Computed values

We ran ωB97M-V/SMD//B3LYP-D4 with no outer waters on the [TiO(CHO2)(OH)(H2O)3] species in an aqueous medium (distorted octahedral, singlet, ligand bound by 1 carboxyl O; ligand, in any protonation state: formate) and found that its WBI of the Ti–O bond to the ligand's carboxyl group is 0.47, its Wiberg bond order between Ti and the oxo ligand is 1.92, its Wiberg bond order of the Ti–hydroxide bond is 0.87, its Ti–Ow Wiberg bond index (min) is 0.13 and its largest Wiberg index between titanium and any aqua ligand is 0.31.
When [TiO(C2H3O2)(OH)2(H2O)2]⁻ in aqueous solution (distorted octahedral, singlet, ligand bound by 1 carboxyl O; ligand, in any protonation state: acetate) is calculated with ωB97M-V/SMD//B3LYP-D4 with no outer waters, the WBI of the Ti–O bond to the ligand's carboxyl group is 0.37, the Wiberg bond order between Ti and the oxo ligand is 1.82, the WBI_min(Ti–OH) is 0.72, the Ti–OH Wiberg bond order (highest value) is 0.76, the Ti–Ow Wiberg bond index (min) is 0.11 and the largest Wiberg index between titanium and any aqua ligand is 0.25.